First-principles data

Task: estimate the r²SCAN result for PtPb<sub>2</sub> [I4/mcm].
Answer: mean Bader basin volume V<sub>Bader</sub> of Pt 22.1 Å³ and mean Bader basin volume V<sub>Bader</sub> of Pb 24.7 Å³

Task: estimate the r²SCAN result for Ti<sub>4</sub>AgAu [P4/mmm].
Answer: mean Bader basin volume V<sub>Bader</sub> of Ti 13.6 Å³, mean Bader basin volume V<sub>Bader</sub> of Ag 22.1 Å³ and mean Bader basin volume V<sub>Bader</sub> of Au 23.0 Å³

Q: What does r2SCAN+rVV10 give for KYCuSe3 [P21/m]?
A: The mean Bader basin volume V<sub>Bader</sub> of K is 21.0 Å³, the mean Bader basin volume V<sub>Bader</sub> of Y is 14.9 Å³, the mean Bader basin volume V<sub>Bader</sub> of Cu is 13.8 Å³ and the mean Bader basin volume V<sub>Bader</sub> of Se is 35.8 Å³.

Q: What does r²SCAN give for NbPtGa [F-43m]?
A: The mean Bader basin volume V<sub>Bader</sub> of Nb is 14.6 Å³, the mean Bader basin volume V<sub>Bader</sub> of Pt is 24.7 Å³ and the mean Bader basin volume V<sub>Bader</sub> of Ga is 15.4 Å³.

Q: What does r²SCAN give for Ti<sub>4</sub>AlCN<sub>2</sub> [P6<sub>3</sub>/mmc]?
A: The mean Bader basin volume V<sub>Bader</sub> of Ti is 8.9 Å³, the mean Bader basin volume V<sub>Bader</sub> of Al is 21.0 Å³, the mean Bader basin volume V<sub>Bader</sub> of C is 12.1 Å³ and the mean Bader basin volume V<sub>Bader</sub> of N is 11.3 Å³.

Task: estimate the r2SCAN+rVV10 result for Sr<sub>3</sub>Pd<sub>2</sub>Sb<sub>4</sub> [C2/m].
Answer: mean Bader basin volume V<sub>Bader</sub> of Sr 20.2 Å³, mean Bader basin volume V<sub>Bader</sub> of Pd 27.2 Å³ and mean Bader basin volume V<sub>Bader</sub> of Sb 35.1 Å³

Q: What does r²SCAN give for Zr<sub>2</sub>MnNi<sub>9</sub> [P4/mmm]?
A: The mean Bader basin volume V<sub>Bader</sub> of Zr is 11.9 Å³, the mean Bader basin volume V<sub>Bader</sub> of Mn is 10.4 Å³ and the mean Bader basin volume V<sub>Bader</sub> of Ni is 12.6 Å³.

Task: estimate the r²SCAN result for EuHfS<sub>3</sub> [Pnma].
Answer: mean Bader basin volume V<sub>Bader</sub> of Eu 19.3 Å³, mean Bader basin volume V<sub>Bader</sub> of Hf 12.3 Å³ and mean Bader basin volume V<sub>Bader</sub> of S 27.1 Å³

Task: estimate the r2SCAN+rVV10 result for C16H14 [C2/c].
Answer: mean Bader basin volume V<sub>Bader</sub> of C 9.1 Å³ and mean Bader basin volume V<sub>Bader</sub> of H 6.5 Å³

Task: estimate the r²SCAN result for Ba2Ni2Au [Immm].
Answer: mean Bader basin volume V<sub>Bader</sub> of Ba 26.8 Å³, mean Bader basin volume V<sub>Bader</sub> of Ni 20.3 Å³ and mean Bader basin volume V<sub>Bader</sub> of Au 28.1 Å³

Q: What does r²SCAN give for Ni<sub>8</sub>Sb [I4/mmm]?
A: The mean Bader basin volume V<sub>Bader</sub> of Ni is 10.9 Å³ and the mean Bader basin volume V<sub>Bader</sub> of Sb is 15.5 Å³.

Q: What does r²SCAN give for La<sub>2</sub>Fe<sub>3</sub>Sn<sub>5</sub> [C2/m]?
A: The mean Bader basin volume V<sub>Bader</sub> of La is 23.4 Å³, the mean Bader basin volume V<sub>Bader</sub> of Fe is 16.5 Å³ and the mean Bader basin volume V<sub>Bader</sub> of Sn is 26.3 Å³.

Q: What does r²SCAN give for RbMgZnF<sub>6</sub> [Imma]?
A: The mean Bader basin volume V<sub>Bader</sub> of Rb is 29.6 Å³, the mean Bader basin volume V<sub>Bader</sub> of Mg is 4.4 Å³, the mean Bader basin volume V<sub>Bader</sub> of Zn is 7.2 Å³ and the mean Bader basin volume V<sub>Bader</sub> of F is 15.1 Å³.

Task: estimate the r2SCAN+rVV10 result for Y3AlTe6 [Cmc21].
Answer: mean Bader basin volume V<sub>Bader</sub> of Y 16.9 Å³, mean Bader basin volume V<sub>Bader</sub> of Al 8.6 Å³ and mean Bader basin volume V<sub>Bader</sub> of Te 43.8 Å³

Task: estimate the r2SCAN+rVV10 result for C<sub>12</sub>H<sub>10</sub>CoN<sub>2</sub>O<sub>6</sub> [C2/c].
Answer: mean Bader basin volume V<sub>Bader</sub> of N 12.2 Å³, mean Bader basin volume V<sub>Bader</sub> of H 4.2 Å³, mean Bader basin volume V<sub>Bader</sub> of Co 9.2 Å³, mean Bader basin volume V<sub>Bader</sub> of C 8.5 Å³ and mean Bader basin volume V<sub>Bader</sub> of O 16.2 Å³

Q: What does r2SCAN+rVV10 give for BiSbTe3 [P21/m]?
A: The mean Bader basin volume V<sub>Bader</sub> of Bi is 27.2 Å³, the mean Bader basin volume V<sub>Bader</sub> of Sb is 25.1 Å³ and the mean Bader basin volume V<sub>Bader</sub> of Te is 41.7 Å³.

Q: What does r2SCAN+rVV10 give for C<sub>9</sub>H<sub>3</sub>Cl<sub>2</sub>NO<sub>2</sub>S [C2/c]?
A: The mean Bader basin volume V<sub>Bader</sub> of C is 9.2 Å³, the mean Bader basin volume V<sub>Bader</sub> of H is 5.6 Å³, the mean Bader basin volume V<sub>Bader</sub> of O is 14.4 Å³, the mean Bader basin volume V<sub>Bader</sub> of N is 15.2 Å³, the mean Bader basin volume V<sub>Bader</sub> of S is 25.7 Å³ and the mean Bader basin volume V<sub>Bader</sub> of Cl is 28.8 Å³.

Task: estimate the r²SCAN result for MgNbAu2 [P4/mmm].
Answer: mean Bader basin volume V<sub>Bader</sub> of Mg 5.7 Å³, mean Bader basin volume V<sub>Bader</sub> of Nb 14.7 Å³ and mean Bader basin volume V<sub>Bader</sub> of Au 24.6 Å³

Q: What does r²SCAN give for Sr<sub>2</sub>Ir<sub>2</sub>In [C2/c]?
A: The mean Bader basin volume V<sub>Bader</sub> of Sr is 19.4 Å³, the mean Bader basin volume V<sub>Bader</sub> of Ir is 30.3 Å³ and the mean Bader basin volume V<sub>Bader</sub> of In is 25.1 Å³.

Task: estimate the r2SCAN+rVV10 result for CdIn<sub>2</sub>GeAs<sub>4</sub> [I-42m].
Answer: mean Bader basin volume V<sub>Bader</sub> of Cd 23.4 Å³, mean Bader basin volume V<sub>Bader</sub> of In 23.2 Å³, mean Bader basin volume V<sub>Bader</sub> of Ge 19.4 Å³ and mean Bader basin volume V<sub>Bader</sub> of As 30.7 Å³

Task: estimate the r²SCAN result for Sr4Rh2HfO9 [P321].
Answer: mean Bader basin volume V<sub>Bader</sub> of Sr 16.3 Å³, mean Bader basin volume V<sub>Bader</sub> of Rh 11.6 Å³, mean Bader basin volume V<sub>Bader</sub> of Hf 11.0 Å³ and mean Bader basin volume V<sub>Bader</sub> of O 13.5 Å³

Task: estimate the r²SCAN result for La<sub>4</sub>O<sub>3</sub>N [Cmmm].
Answer: mean Bader basin volume V<sub>Bader</sub> of La 20.7 Å³, mean Bader basin volume V<sub>Bader</sub> of O 13.6 Å³ and mean Bader basin volume V<sub>Bader</sub> of N 15.5 Å³

Task: estimate the r2SCAN+U result for CsCrP<sub>2</sub>O<sub>7</sub> [P2<sub>1</sub>/c].
Answer: mean Bader basin volume V<sub>Bader</sub> of Cs 33.0 Å³, mean Bader basin volume V<sub>Bader</sub> of Cr 7.7 Å³, mean Bader basin volume V<sub>Bader</sub> of P 2.8 Å³ and mean Bader basin volume V<sub>Bader</sub> of O 15.1 Å³

Task: estimate the r2SCAN+rVV10 result for SnTe<sub>2</sub>Se<sub>6</sub> [C2/m].
Answer: mean Bader basin volume V<sub>Bader</sub> of Sn 17.1 Å³, mean Bader basin volume V<sub>Bader</sub> of Te 21.9 Å³ and mean Bader basin volume V<sub>Bader</sub> of Se 30.9 Å³

Q: What does r²SCAN give for Cu2Ag2Au7 [Imm2]?
A: The mean Bader basin volume V<sub>Bader</sub> of Cu is 11.3 Å³, the mean Bader basin volume V<sub>Bader</sub> of Ag is 15.3 Å³ and the mean Bader basin volume V<sub>Bader</sub> of Au is 19.0 Å³.

Q: What does r²SCAN give for Nb<sub>4</sub>GeC<sub>2</sub> [Cmcm]?
A: The mean Bader basin volume V<sub>Bader</sub> of Nb is 13.6 Å³, the mean Bader basin volume V<sub>Bader</sub> of Ge is 19.6 Å³ and the mean Bader basin volume V<sub>Bader</sub> of C is 11.8 Å³.

Task: estimate the r²SCAN result for Sr2LaAu6 [P6/mmm].
Answer: mean Bader basin volume V<sub>Bader</sub> of Sr 18.5 Å³, mean Bader basin volume V<sub>Bader</sub> of La 22.2 Å³ and mean Bader basin volume V<sub>Bader</sub> of Au 27.6 Å³

Q: What does r2SCAN+rVV10 give for C<sub>13</sub>H<sub>11</sub>CuN<sub>3</sub>O<sub>5</sub>S [P1]?
A: The mean Bader basin volume V<sub>Bader</sub> of Cu is 9.9 Å³, the mean Bader basin volume V<sub>Bader</sub> of C is 10.2 Å³, the mean Bader basin volume V<sub>Bader</sub> of O is 15.8 Å³, the mean Bader basin volume V<sub>Bader</sub> of N is 10.5 Å³, the mean Bader basin volume V<sub>Bader</sub> of H is 6.2 Å³ and the mean Bader basin volume V<sub>Bader</sub> of S is 17.0 Å³.

Task: estimate the r²SCAN result for BaAg<sub>4</sub>In<sub>4</sub> [P4<sub>2</sub>/nmc].
Answer: mean Bader basin volume V<sub>Bader</sub> of Ba 29.6 Å³, mean Bader basin volume V<sub>Bader</sub> of Ag 23.9 Å³ and mean Bader basin volume V<sub>Bader</sub> of In 23.9 Å³

Q: What does r²SCAN give for Ta<sub>2</sub>C [Pbcn]?
A: The mean Bader basin volume V<sub>Bader</sub> of Ta is 15.0 Å³ and the mean Bader basin volume V<sub>Bader</sub> of C is 11.3 Å³.

Q: What does r²SCAN give for LaScNi<sub>2</sub>Si<sub>4</sub> [Amm2]?
A: The mean Bader basin volume V<sub>Bader</sub> of La is 19.8 Å³, the mean Bader basin volume V<sub>Bader</sub> of Sc is 11.7 Å³, the mean Bader basin volume V<sub>Bader</sub> of Ni is 15.0 Å³ and the mean Bader basin volume V<sub>Bader</sub> of Si is 17.4 Å³.

Task: estimate the r2SCAN+rVV10 result for Rb<sub>3</sub>PrBi<sub>2</sub>Se<sub>6</sub> [C2/m].
Answer: mean Bader basin volume V<sub>Bader</sub> of Rb 28.6 Å³, mean Bader basin volume V<sub>Bader</sub> of Pr 21.1 Å³, mean Bader basin volume V<sub>Bader</sub> of Bi 24.1 Å³ and mean Bader basin volume V<sub>Bader</sub> of Se 38.2 Å³